Simulation summary

## interstitial N near the interface of SiO2 on Si3N4, 3.1 Å into the amorphous Si3N4 from interface 1, bonded to 1 N + 2 Si at charge +1, bonded to 3 Si at charge -3
HSE06 results
remark: one site in one model; this method missed its lab check; includes rebonding
vertical defect level above the valence band edge of amorphous Si<sub>3</sub>N<sub>4</sub>, charge state 0 to -1: 3.72 eV
reorganization energy in the final charge state, q = 0 → -1: 2.15 eV
vertical defect level above the valence band edge of amorphous Si<sub>3</sub>N<sub>4</sub>, charge state -1 to 0: 0.21 eV
reorganization energy in the final charge state, q = -1 → 0: 1.36 eV
mass-weighted structural difference between the equilibrium geometries in charge states 0 and -1: 9.9 amu^½ Å